When Ag2NiTi2Se6 in #162 is calculated with r2SCAN, the formation energy from the elements is -0.76 eV per atom. We ran r2SCAN on Ti6Bi2P in #189 and found that its formation energy from the elements is -0.56 eV per atom. We ran r2SCAN on Sr2Au4Al3Sn in #115 and found that its formation energy from the elements is -0.66 eV per atom. When La3CoAg in #62 is calculated with r2SCAN, the formation energy from the elements is -0.14 eV per atom. We ran r2SCAN on YMg4Zn2 in P42/mnm and found that its formation energy from the elements is -0.15 eV per atom. When NaCuSe2 in #58 is calculated with r2SCAN, the formation energy from the elements is -0.60 eV per atom. We ran r2SCAN on TlGeIrO6 in #163 and found that its formation energy from the elements is -1.11 eV per atom. We ran r2SCAN on CaAg2Al5 in #71 and found that its formation energy from the elements is -0.19 eV per atom. When C5H8Cl3GaN2 in #15 is calculated with r2SCAN+rVV10, the formation energy from the elements is -0.39 eV per atom. When BaSrMnSe3 in #62 is calculated with r2SCAN+rVV10, the formation energy from the elements is -1.90 eV per atom. We ran r2SCAN+rVV10 on C32H30Ag2N4O8 in #2 and found that its formation energy from the elements is -0.24 eV per atom. We ran r2SCAN on BaIn2O4 in #62 and found that its formation energy from the elements is -2.17 eV per atom.